Computed values

Crystal & Symmetry & System & Theory & Result \\
\hline
monoclinic Cu2 Fe1 Sc8 & C2/m, #12 & - & r2SCAN & lattice constant a 15.69 Å; lattice constant b 4.753 Å; lattice constant c 6.200 Å \\
Ti4ZnN3 & P63/mmc & Al substituting for Zn, 25% Al & r2SCAN & lattice constant a 2.990 Å; lattice constant c 23.20 Å; mean distance from the doped site to its 12 nearest neighbours 2.906 Å; change in volume per atom 0.084 % \\
TiAl3-type Pd3In & - & Co replacing Pd (CoPd) (site 1 of 2), substitution level 1/24 & r2SCAN & lattice constant a 4.130 Å; lattice constant c 7.469 Å; mean distance from the doped site to its 12 nearest neighbours 2.796 Å; change in volume per atom -0.394 % \\
trigonal Hg1 O1 & P3221, #154 & Ga replacing Hg (GaHg), substitution level 1/12 & r2SCAN+D3(BJ) & lattice constant a 3.501 Å; lattice constant c 8.649 Å; mean distance from the doped site to its 2 nearest neighbours 1.847 Å; change in volume per atom -3.779 % \\